Calculated properties

formula, symmetry, system, functional, result
trigonal CsScW2O8 (cesium scandium tungsten oxide), "P-3m1, No. 164", -, r2SCAN+rVV10, enthalpy of formation -2.71 eV atom⁻¹
Ba5Ta2O10, Cmc21, (001) surface, r²SCAN, E_surf 0.60 J/m^2
Sb4Se2S, R-3m, -, "r2SCAN+D4, with independent particles", film k at 193 nm 1.68; Re(ñ) of the film at 193 nm 0.90
tetragonal ZrOS, P4/nmm, -, r²SCAN, modulus of elasticity in shear 93 GPa; elastic modulus (E) 238 GPa